DFT results

[r²SCAN] La2MgPd3P4 in P-4m2: resistivity × MFP, worst axis = 42.0 ×10⁻¹⁶ Ω m²
[r²SCAN] YPd2Au in P4/mmm: resistivity × MFP, worst axis = 34.1 ×10⁻¹⁶ Ω m²
[r²SCAN] Sr2AgSn8 in P4/mmm: resistivity × MFP, worst axis = 17.1 ×10⁻¹⁶ Ω m²
[r²SCAN] Y2ScAgN in P4/mmm: resistivity × MFP, worst axis = 38.0 ×10⁻¹⁶ Ω m²
[r²SCAN] Sr2MgGa3Sn4 in P-4m2: resistivity × MFP, worst axis = 92.3 ×10⁻¹⁶ Ω m²
[r²SCAN] Sr4GeP in P4/mmm: resistivity × MFP, worst axis = 49.0 ×10⁻¹⁶ Ω m², degree of transport spin polarisation = 81 %
[r²SCAN] Sc4PTe2S in P2/m: resistivity × MFP, worst axis = 54.5 ×10⁻¹⁶ Ω m²
[r²SCAN] La2Ni8RhAl in Cmmm: resistivity × MFP, worst axis = 17.8 ×10⁻¹⁶ Ω m², degree of transport spin polarisation = -2 %
[r²SCAN] CaIn8 in I4/mmm: resistivity × MFP, worst axis = 14.3 ×10⁻¹⁶ Ω m²
[r²SCAN] Nb3Fe8Ir in R3m: resistivity × MFP, worst axis = 20.8 ×10⁻¹⁶ Ω m², degree of transport spin polarisation = 31 %
[r²SCAN] MgZr3N in C2/m: resistivity × MFP, worst axis = 36.3 ×10⁻¹⁶ Ω m²
[r²SCAN] Mn5Co in P4/mmm: resistivity × MFP, worst axis = 19.5 ×10⁻¹⁶ Ω m², degree of transport spin polarisation = -1 %